crystal; space group; functional; result
Al4BAs3Sb2; R3m; HSE; ΔH_f -0.16 eV per atom
Ti2Ru4RhAl3; P4mm, #99; r²SCAN; ρ(300 K) 15.5 uOhm cm
NaAlS2; P-4m2, #115; GAM; "lowest zone-centre optic mode frequency (negative when imaginary) 118.4 cm⁻¹; ⟨ε_∞⟩ 3.670; directionally averaged long-wavelength refractive index 1.916; Δn (n_e − n_o) -0.138"
MgCdZn2Se4; I-42m; GGA-PBEsol; theoretical band gap 1.28 eV